Simulation summary

1. [Cu(C6H4O2)2]³⁻(aq), roughly seesaw, singlet, ligand bound by 4 phenolic O; ligand, in any protonation state: catecholate: B3LYP-D4/C-PCM with no outer waters shortest bond length from Cu to the ligand's phenolic O 1.942 Å, longest bond length from Cu to the ligand's phenolic O 2.419 Å
2. h-BN [#194], complex of oxygen replacing nitrogen and carbon replacing nitrogen, at the measured lattice, charge +1, spin 1/2, about Cs symmetry, nucleus: B with 2 N at 1.43 to 1.44 Å and 1 C at 1.51 Å, 1.51 Å from the atom with the most spin: HSE06 CQ(¹¹B) 4.13 MHz, nuclear quadrupole coupling asymmetry η 0.23, Voronoi atomic spin population ρ 0.028 electrons, s-orbital spin population in the atom's PAW sphere -0.004 electrons, local p-channel spin population (PAW-sphere projection) 0.001 electrons